Calculated properties

geikielite (MgTiO₃) (space group R3̄, rhombohedral) by an optimally tuned hybrid => theoretical band gap 5.9 eV [measured: band gap 3.7 eV (geikielite)]
orthorhombic Ba₃Pd₄P₄ (space group Pmmm, orthorhombic) by r2SCAN => theoretical band gap 0.0 eV
tetragonal Cu₃Au₄Al (space group I4/mmm, tetragonal) by r2SCAN => theoretical band gap 0.0 eV
monoclinic Ba₂Zn₂(AsO₄)₂(TeO₃) (space group P2₁/c, monoclinic) by HSE06 => theoretical band gap 5.2 eV
orthorhombic SrAl₂SiO₃N₂ (space group P2₁2₁2₁, orthorhombic) by DD-r2SCANH with spin-orbit coupling => theoretical band gap 5.8 eV
Ag2CdSiTe3Se (space group Cm) by r2SCAN => theoretical band gap 0.6 eV
Lu2Ag2Sn (space group P4/mbm) by r2SCAN => theoretical band gap 0.0 eV
scheelite-type RbTcO₄ (space group I4₁/a, tetragonal) by HSE06 => theoretical band gap 5.2 eV
trigonal MgHfBr₆ (space group P3̄1c, trigonal) by HSE06 => theoretical band gap 4.3 eV
monoclinic AgCdGaS₃ (space group Cm, monoclinic) by HSE06 => theoretical band gap 1.5 eV
monoclinic Ag₃₂Sn₇MoSe₃₂ (space group Cm, monoclinic) by HSE06 => theoretical band gap 0.8 eV
In7AlAs8 (space group F-43m) by HSE06 => theoretical band gap 0.6 eV
monoclinic Ba₁₅MgSn₈O₃₂ (space group Cm, monoclinic) by r2SCANh => theoretical band gap 4.2 eV
monoclinic YAlSe₃ (space group Pm, monoclinic) by HSE06 => theoretical band gap 2.4 eV
BaAg2MnV2O8 (space group P-3) by r2SCAN+rVV10 => theoretical band gap 1.8 eV
FeCH3PO3·H2O (space group P21) by HSE06 => theoretical band gap 4.1 eV